{"compound": "RbK3Pd2P2", "space_group": "Pm", "method": "r²SCAN+rVV10", "E_form [eV atom⁻¹]": -0.46}
{"compound": "Rb2PtSe2", "space_group": "Immm, orthorhombic", "method": "r²SCAN+rVV10", "incompressibility [GPa]": 35}